DFT results

With r²SCAN, we obtain for GaMg2O6V (R3) (absolute temperature 600 K) a frequency below which phonons contribute 50% of κL of 76 cm^-1 and a frequency below which phonons contribute 90% of κL of 334 cm^-1. Calculations on holes in half-Heusler TiIrAs (F-43m) with r2SCAN+SOC (remark: The undoped crystal's own electrons and holes change the coefficient by 10 μV/K or more up to 10¹⁸ per cm³ at 900 K, and the second set's often at heavier doping and lower temperature too. Those values hang on the gap, and on giving electrons and holes the same relaxation time. r2SCAN usually makes a gap too narrow. HSE06 gives these bands a gap of 1.42 eV) yield a S at carrier concentration 1e+18 cm⁻³ and T = 900 K of 429 μV/K, a S at carrier concentration 1e+19 cm⁻³ and T = 900 K of 512 μV/K, a S at carrier concentration 1e+20 cm⁻³ and T = 900 K of 325 μV/K and a S at carrier concentration 1e+21 cm⁻³ and T = 900 K of 171 μV/K.